Compound & Space group & System & Theory & Calculated band gap [eV] & lab value \\
\hline
CuNiO2 & I4122 & +3% biaxial strain in the (100) plane & HSE06 & 0.00 & CuNiO2 (phase not stated): band gap = 2.4 eV (sol-gel film, grain size 115 nm) \\
Fe5Ge2 & No. 72 & (001) plane strained biaxially by +2%, remaining dimensions unchanged & HSE06 & 0.00 & - \\